Computed values

crystal; symmetry; case; theory; remark; work function [eV]; observed
B33 ZrNi; -; (010) surface plane, 19.7 Å film; LDA; -; 3.85; -
gray As; R-3m; sheet, 3 layers; r2SCAN+D3(BJ); doubtful; 4.27; As (R-3m): work function = 3.75 eV (flagged relatively uncertain, photoemission)
intermetallic IrCoAl2; P4/mmm; (110) surface plane, 8.3 Å film; PBEsol; -; 5.05; -
ordered Ta0.5Nb0.5C; P-6m2; (11-20) surface plane, 7.4 Å film; PBE; -; 4.10; -